Compound; Case; Method; Remark; Result
5-atom nickel cluster on an unsupported MoS2 monolayer with one out of 16 upper-layer S atoms missing; lowest form found, unreacted with the surface; r2SCAN+rVV10; "this method missed its lab check; each separated part has a vacancy of its own; rests on an intact structure that is metastable against reacting with the surface"; "binding energy per atom against isolated adatoms (positive if bound) -0.55 eV; energy to detach one atom as an isolated adatom -0.78 eV; energy to split into adsorbed clusters of 3 and 2 atoms -0.59 eV"
a 3-atom Bi cluster on bare cubic TaN(100), distorted; lowest form found, unreacted with the surface; GGA-PBEsol; "the same calculation in r2SCAN+rVV10 missed its lab check; a soft, vacancy-free slab, unlike the real crystal"; "binding energy per atom against isolated adatoms (positive if bound) 0.33 eV; energy to detach one atom as an isolated adatom 0.59 eV; binding energy per atom against free atoms (positive if bound) 3.30 eV"
Ru(0001)-supported Pt6 cluster; lowest form found, unreacted with the surface; GGA-PBEsol; "the same calculation in r2SCAN+rVV10 missed its lab check; a larger cell may hold a lower, longer shape"; "binding energy per atom against isolated adatoms (positive if bound) 0.50 eV; energy to detach one atom as an isolated adatom 0.99 eV; energy per atom relative to the bulk metal 0.08 eV; energy to split into adsorbed clusters of 4 and 2 atoms 1.43 eV; energy to split into adsorbed clusters of 3 and 3 atoms 1.14 eV"
a 2-atom Al cluster on Mo(110); lowest form found, unreacted with the surface; r2SCAN+rVV10; this method missed its lab check; "binding energy per atom against isolated adatoms (positive if bound) 0.18 eV; energy to detach one atom as an isolated adatom 0.36 eV; energy per atom relative to the bulk metal -0.65 eV; binding energy per atom against free atoms (positive if bound) 4.39 eV"
Sn_6 on clean α-Al2O3(0001); lowest form found, unreacted with the surface; GGA-PBEsol; the same calculation in r2SCAN+rVV10 missed its lab check; "binding energy per atom against isolated adatoms (positive if bound) 1.23 eV; energy to detach one atom as an isolated adatom 1.75 eV; energy to split into adsorbed clusters of 4 and 2 atoms 1.88 eV; energy to split into adsorbed clusters of 3 and 3 atoms 1.58 eV"
W(110)-supported Ir4 cluster; lowest form found, unreacted with the surface; r2SCAN+rVV10; this method missed its lab check; "binding energy per atom against isolated adatoms (positive if bound) 0.19 eV; energy to detach one atom as an isolated adatom 0.42 eV; energy per atom relative to the bulk metal -0.38 eV; binding energy per atom against free atoms (positive if bound) 7.95 eV; energy to split into adsorbed clusters of 2 and 2 atoms 0.75 eV"
iridium cluster (n = 4) on a bare AlN(10-10) substrate; lowest form found, unreacted with the surface; HSE06+D3(BJ)//r2SCAN+rVV10; "the same calculation in r2SCAN+rVV10 missed its lab check; a larger cell may hold a lower, longer shape; the flat form isn't level"; "binding energy per atom against isolated adatoms (positive if bound) 1.35 eV; binding energy per atom against free atoms (positive if bound) 5.09 eV; energy to split into adsorbed clusters of 2 and 2 atoms 1.81 eV"
a 6-atom Ir cluster on Ta(110); lowest form found, unreacted with the surface; RPBE; the same calculation in r2SCAN+rVV10 missed its lab check; "binding energy per atom against isolated adatoms (positive if bound) -0.17 eV; energy to detach one atom as an isolated adatom -0.14 eV; energy per atom relative to the bulk metal -0.92 eV; binding energy per atom against free atoms (positive if bound) 7.44 eV; energy to split into adsorbed clusters of 3 and 3 atoms 0.14 eV"
a 2-atom Cu cluster on bare bixbyite In2O3(111); lowest form found, unreacted with the surface; r2SCAN+rVV10; "this method missed its lab check; rests on an intact structure that is metastable against reacting with the surface"; "binding energy per atom against isolated adatoms (positive if bound) -0.13 eV; energy to detach one atom as an isolated adatom -0.27 eV; energy per atom relative to the bulk metal 1.41 eV; binding energy per atom against free atoms (positive if bound) 2.72 eV"
gold cluster (n = 2) on a bare ZrN(100) substrate; lowest form found, unreacted with the surface; GGA-PBEsol; the same calculation in r2SCAN+rVV10 missed its lab check; "binding energy per atom against isolated adatoms (positive if bound) 0.04 eV; energy to detach one atom as an isolated adatom 0.07 eV; energy per atom relative to the bulk metal 0.47 eV; binding energy per atom against free atoms (positive if bound) 3.27 eV"
gold cluster (n = 3) on a bare GaN(10-10) substrate; lowest form found, unreacted with the surface; rev-vdW-DF2; "the same calculation in r2SCAN+rVV10 missed its lab check; the flat form isn't level"; "binding energy per atom against isolated adatoms (positive if bound) 0.62 eV; energy to detach one atom as an isolated adatom 0.60 eV; energy per atom relative to the bulk metal 0.76 eV; binding energy per atom against free atoms (positive if bound) 2.61 eV"
Cu6 cluster adsorbed on Si(110) with 1 ML H (H to top Si atom ratio of 1:1); lowest form found, unreacted with the surface; rev-vdW-DF2; "the same calculation in r2SCAN+rVV10 missed its lab check; a larger cell may hold a lower, longer shape; rests on an intact structure that is metastable against reacting with the surface"; "binding energy per atom against isolated adatoms (positive if bound) 0.91 eV; energy to detach one atom as an isolated adatom 1.75 eV; energy per atom relative to the bulk metal 1.35 eV; binding energy per atom against free atoms (positive if bound) 2.25 eV; energy to split into adsorbed clusters of 4 and 2 atoms 1.57 eV; energy to split into adsorbed clusters of 3 and 3 atoms 2.15 eV"
supported Al_5 cluster on bare β-phase Mo2N(001); lowest form found, unreacted with the surface; RPBE; the same calculation in r2SCAN+rVV10 missed its lab check; "binding energy per atom against isolated adatoms (positive if bound) 0.22 eV; energy to detach one atom as an isolated adatom 0.28 eV; energy per atom relative to the bulk metal -0.29 eV; binding energy per atom against free atoms (positive if bound) 3.44 eV; energy to split into adsorbed clusters of 3 and 2 atoms 0.46 eV"
a 2-atom Sb cluster on α-cristobalite SiO2(101) with 4.9 F per nm²; lowest form found, unreacted with the surface; HSE06+D3(BJ)//r2SCAN+rVV10; the same calculation in r2SCAN+rVV10 missed its lab check; "binding energy per atom against isolated adatoms (positive if bound) 1.35 eV; energy to detach one atom as an isolated adatom 2.70 eV; binding energy per atom against free atoms (positive if bound) 1.60 eV"
titanium cluster (n = 6) on a bare MgO(100) substrate; lowest form found, unreacted with the surface; HSE06+D3(BJ)//r2SCAN+rVV10; the same calculation in r2SCAN+rVV10 missed its lab check; "binding energy per atom against isolated adatoms (positive if bound) 1.10 eV; binding energy per atom against free atoms (positive if bound) 2.87 eV; energy to split into adsorbed clusters of 4 and 2 atoms 2.08 eV"
Cu(111)-supported Ru3 cluster; lowest form found, unreacted with the surface; GGA-PBEsol; the same calculation in r2SCAN+rVV10 missed its lab check; "binding energy per atom against isolated adatoms (positive if bound) 1.45 eV; energy to detach one atom as an isolated adatom 2.25 eV; energy per atom relative to the bulk metal 2.45 eV; binding energy per atom against free atoms (positive if bound) 5.31 eV"
a 3-atom Mo cluster on β-Si3N4(10-10) with 4.5 NH2 and 4.5 NH per nm²; lowest form found, unreacted with the surface; rev-vdW-DF2; "the same calculation in r2SCAN+rVV10 missed its lab check; may include a change of the surface itself; rests on an intact structure that is metastable against reacting with the surface; the program warned about an electronic state"; "binding energy per atom against isolated adatoms (positive if bound) 2.60 eV; energy to detach one atom as an isolated adatom 3.10 eV; energy per atom relative to the bulk metal 3.43 eV; binding energy per atom against free atoms (positive if bound) 3.33 eV"
a 4-atom Ni cluster on bare tetragonal W2N(001), of the β-Mo2N type; lowest form found, unreacted with the surface; GGA-PBEsol; "the same calculation in r2SCAN+rVV10 missed its lab check; rests on an intact structure that is metastable against reacting with the surface; the surface is metastable, as it has a lower form"; "binding energy per atom against isolated adatoms (positive if bound) -0.02 eV; energy to detach one atom as an isolated adatom -0.15 eV; energy per atom relative to the bulk metal 0.25 eV; binding energy per atom against free atoms (positive if bound) 5.21 eV; energy to split into adsorbed clusters of 2 and 2 atoms 0.85 eV"
Ni_5 on clean monoclinic HfO2(-111); lowest form found, unreacted with the surface; rev-vdW-DF2; "the same calculation in r2SCAN+rVV10 missed its lab check; rests on an intact structure that is metastable against reacting with the surface"; "binding energy per atom against isolated adatoms (positive if bound) 1.44 eV; energy to detach one atom as an isolated adatom 1.98 eV"
supported Ta_2 cluster on a single layer of WS2; lowest form found, unreacted with the surface; HSE06+D3(BJ)//r2SCAN+rVV10; "the same calculation in r2SCAN+rVV10 missed its lab check; a much lower form may have been missed; rests on an intact structure that is metastable against reacting with the surface"; "binding energy per atom against isolated adatoms (positive if bound) 1.23 eV; energy to detach one atom as an isolated adatom 2.45 eV; binding energy per atom against free atoms (positive if bound) 3.52 eV"
Ru_2 adsorbed on Si0.5Ge0.5(100)-(2×1) with two H atoms per surface dimer, one at each end; lowest form found, including any reaction with the surface; GGA-PBEsol; "the same calculation in r2SCAN+rVV10 missed its lab check; an atom lies within the surface; it reacts with the surface, and a lower structure may well be missing"; "binding energy per atom against isolated adatoms (positive if bound) 0.57 eV; energy per atom relative to the bulk metal 1.88 eV; binding energy per atom against free atoms (positive if bound) 5.89 eV"
Au_n cluster (n = 2) on a clean wurtzite ZnO(10-10) slab; lowest form found, unreacted with the surface; GGA-PBEsol; the same calculation in r2SCAN+rVV10 missed its lab check; "binding energy per atom against isolated adatoms (positive if bound) 0.99 eV; energy to detach one atom as an isolated adatom 1.98 eV; energy per atom relative to the bulk metal 1.21 eV; binding energy per atom against free atoms (positive if bound) 2.52 eV"
iridium cluster (n = 4) on a bare RuO2(110) substrate; lowest form found, unreacted with the surface; RPBE; "the same calculation in r2SCAN+rVV10 missed its lab check; rests on an intact structure that is metastable against reacting with the surface; the slab's magnetism may be an artefact"; "binding energy per atom against isolated adatoms (positive if bound) 1.10 eV; energy to detach one atom as an isolated adatom 2.39 eV; energy to split into adsorbed clusters of 2 and 2 atoms 2.48 eV"
Fe5 cluster adsorbed on the bare TiN(111) surface with Ti termination; lowest form found, unreacted with the surface; GGA-PBEsol; "the same calculation in r2SCAN+rVV10 missed its lab check; the slab's magnetism may be an artefact; its magnetic state differs between methods"; "binding energy per atom against isolated adatoms (positive if bound) 0.41 eV; energy to detach one atom as an isolated adatom 0.64 eV; energy per atom relative to the bulk metal 0.56 eV; binding energy per atom against free atoms (positive if bound) 5.10 eV; energy to split into adsorbed clusters of 3 and 2 atoms 0.78 eV"
Ir_2 on ML 1T-SnS2; lowest form found, including any reaction with the surface; HSE06+D3(BJ)//r2SCAN+rVV10; "the same calculation in r2SCAN+rVV10 missed its lab check; it reacts with the surface, and a lower structure may well be missing"; "binding energy per atom against isolated adatoms (positive if bound) 0.94 eV; binding energy per atom against free atoms (positive if bound) 6.35 eV"
a 2-atom Pt cluster on Al(111); lowest form found, unreacted with the surface; r2SCAN+rVV10; this method missed its lab check; "binding energy per atom against isolated adatoms (positive if bound) 0.06 eV; energy to detach one atom as an isolated adatom 0.12 eV; energy per atom relative to the bulk metal -0.37 eV; binding energy per atom against free atoms (positive if bound) 6.48 eV"
supported Ru_3 cluster on a single layer of WSe2; lowest form found, unreacted with the surface; r2SCAN+rVV10; this method missed its lab check; "binding energy per atom against isolated adatoms (positive if bound) 0.84 eV; energy per atom relative to the bulk metal 3.67 eV; binding energy per atom against free atoms (positive if bound) 3.00 eV"
Al_5 on ML 1T-PtSe2; lowest form found, unreacted with the surface; rev-vdW-DF2; "the same calculation in r2SCAN+rVV10 missed its lab check; rests on an intact structure that is metastable against reacting with the surface; the flat form isn't level"; "binding energy per atom against isolated adatoms (positive if bound) 0.32 eV; energy to detach one atom as an isolated adatom 0.39 eV; energy per atom relative to the bulk metal 0.99 eV; binding energy per atom against free atoms (positive if bound) 2.35 eV; energy to split into adsorbed clusters of 3 and 2 atoms 0.99 eV"
titanium cluster (n = 4) on a bare TiC(100) substrate; lowest form found, unreacted with the surface; GGA-PBEsol; "the same calculation in r2SCAN+rVV10 missed its lab check; rests on an intact structure that is metastable against reacting with the surface"; "binding energy per atom against isolated adatoms (positive if bound) 0.55 eV; energy to detach one atom as an isolated adatom 0.66 eV; energy per atom relative to the bulk metal 0.73 eV; binding energy per atom against free atoms (positive if bound) 5.10 eV; energy to split into adsorbed clusters of 2 and 2 atoms 1.10 eV"
a 3-atom Au cluster on bare TaC(100); lowest form found, unreacted with the surface; RPBE; the same calculation in r2SCAN+rVV10 missed its lab check; "binding energy per atom against isolated adatoms (positive if bound) 0.04 eV; energy to detach one atom as an isolated adatom 0.03 eV; energy per atom relative to the bulk metal 0.35 eV; binding energy per atom against free atoms (positive if bound) 2.11 eV"
graphene-supported Mn_2 cluster; lowest form found, unreacted with the surface; GGA-PBEsol; the same calculation in r2SCAN+rVV10 missed its lab check; "binding energy per atom against isolated adatoms (positive if bound) 0.68 eV; energy to detach one atom as an isolated adatom 1.36 eV; binding energy per atom against free atoms (positive if bound) 1.16 eV"
Pt(111)-supported Ru5 cluster; lowest form found, unreacted with the surface; r2SCAN+rVV10; "this method missed its lab check; includes a change of the slab's own moment; the program warned about an electronic state"; "binding energy per atom against isolated adatoms (positive if bound) 0.51 eV; energy to detach one atom as an isolated adatom 0.91 eV"